1. H interstitial near the interface between Al₂O₃ and As-terminated GaAs(001), d = 1.0 Å into GaAs from interface #2, lower As-term. GaAs(001) face/Al₂O₃, CN = 1 (As) for q = +1, CN = 1 (As) for q = -1: HISS (remark: one site in one model; shallow levels aren't counted) stable charge with the Fermi level at the VBM of GaAs 1 e, stable charge with the Fermi level at the CBM of GaAs -1 e
2. Ga at the As site near the GaAs(110) interface with HfO₂ on top, interface 1 (HfO₂ on the upper (110) face of GaAs), 7.3 Å into GaAs, bonded to 4 Ga: HSE (remark: one site in one model; shallow levels aren't counted) stable charge with the Fermi level at the VBM of GaAs 0.00 e, stable charge with the Fermi level at the CBM of GaAs -2 e